DFT results

(100)-oriented FeCoNi surface (C2/m, #12), thickness t = 6.0 Å / PET-OMat-S (machine-learned potential) / surface energy 2.00 J/m²
(110)-oriented CrTiCN surface (P4/mmm, #123), thickness t = 4.2 Å / LDA (remark: doubtful) / surface energy 1.44 J/m²
MgZn₅S₃Se₃ (P3m1, #156), Al(Zn) defect (site 1 of 5), 1/15 substitution / PBEsol / lattice constant a 3.950 angstrom / c lattice constant 19.28 angstrom / ⟨dNN⟩ (dopant site, 4-fold coordination) 2.386 angstrom / change in average atomic volume 1.586 %
NiAl (R-3m), (10-10) surface, 4.7 Å film / MACE-MPA-0 (machine-learned potential) / surface energy 1.43 J/m²
NbSSe (R3m, #160), sheet, 1 layer thick / PBE+D3(BJ) / average nearest-neighbour interatomic distance 2.510 angstrom / vertical height h between the lowest and highest atoms 3.243 angstrom / lattice constant a 3.371 angstrom
NiCuAl (Imm2, #44), neutral Al(Cu) defect, calculated in a cell of 27 atoms / r2SCAN / mean density of states in a window of roughly ±0.4 eV centred on EF 0.411 states/eV per atom
AgHgAsS3 (Cc), neutral S vacancy (next to 2 Ag, 1 As and 1 Hg), 36-atom cell, from the pure elements / PET-OMat-S+D3(BJ) (machine-learned potential) / ΔEf 1.77 eV
(110)-oriented Li₂ScAg₂ surface (C2/m, #12), thickness t = 10.4 Å / PBE (remark: doubtful: it includes the strain energy of another functional's geometry) / surface energy 0.89 J/m²
(110)-oriented Co₂PtAl surface (Pmmm, #47), thickness t = 8.5 Å / PBEsol / surface energy 1.81 J/m²
Sn₂SSe (Amm2, #38) / r2SCAN+rVV10 / mean atomic volume 25.3 Å3/atom
WO2Br2 (Pmma), sheet, 2 layers / HSE06@PBE / calculated band gap 1.84 eV
HfZrC₂ (P4/mmm, #123), neutral Vac(Zr) defect, 32-atom host supercell, chemical potentials taken from the elemental phases / revPBE (remark: doubtful: it includes the strain energy of another functional's geometry) / ΔEf 8.78 eV
NaCuCo₂O₄ (P-1, #2) / revPBE / mean atomic volume 9.7 Å3/atom
zinc-blende GaP (F-43m) / GLLB-SC / calculated band gap 2.54 eV [measured: band gap = 2.26 eV (cubic, 300 K)]
(010)-oriented PtNiSi₂ surface (Pmc2₁, #26), thickness t = 11.5 Å / SevenNet-0 (machine-learned potential) / surface energy 1.61 J/m²
(11-20)-oriented MoSiC₂ surface (P6₃mc, #186), thickness t = 4.7 Å / PBE / average nearest-neighbour interatomic distance 1.870 angstrom / vertical distance between the film's topmost and bottommost nuclei 3.260 angstrom / shortest nearest-neighbor distance 1.810 angstrom